Computed values

At the r²SCAN+SOC level, Hf$_{2}$TiS$_{6}$ (space group C2/m) shows a r2SCAN E$_{g}$ w/ SOC of 0.71 eV.
According to r²SCAN+SOC, Cd$_{3}$UO$_{6}$ (space group R$\bar{3}$) has a r2SCAN E$_{g}$ w/ SOC of 1.84 eV.
At the r²SCAN+SOC level, Na3Ga3GeO8 (space group R-3m) shows a r2SCAN E$_{g}$ w/ SOC of 4.14 eV.
According to r²SCAN+SOC, chalcopyrite BeSiN$_{2}$ (space group I$\bar{4}$2d) has a r2SCAN E$_{g}$ w/ SOC of 4.20 eV.
At the r²SCAN+SOC level, FrHBr$_{2}$ (space group C2/c) shows a r2SCAN E$_{g}$ w/ SOC of 4.91 eV.
At the r²SCAN+SOC level, BaSr$_{2}$Al$_{2}$As$_{4}$ (space group C2/m) shows a r2SCAN E$_{g}$ w/ SOC of 0.57 eV.
According to r²SCAN+SOC, LiIn$_{2}$PaSe$_{4}$ (space group P2/m) has a r2SCAN E$_{g}$ w/ SOC of 0.26 eV.
At the r²SCAN+SOC level, SnNSe (space group P2$_{1}$/c) shows a r2SCAN E$_{g}$ w/ SOC of 1.19 eV.
According to r²SCAN+SOC, sulvanite Cu3NbS4 (space group P-43m) has a r2SCAN E$_{g}$ w/ SOC of 1.79 eV.
At the r²SCAN+SOC level, C$_{3}$H$_{4}$N$_{2}$O$_{2}$ (space group C2/c) shows a r2SCAN E$_{g}$ w/ SOC of 4.46 eV.
According to r²SCAN+SOC, Ag$_{2}$GeSiS$_{4}$ (space group Pmn2$_{1}$) has a r2SCAN E$_{g}$ w/ SOC of 2.00 eV.
At the r²SCAN+SOC level, Pb2HgO2IBr (space group Cm) shows a r2SCAN E$_{g}$ w/ SOC of 1.94 eV.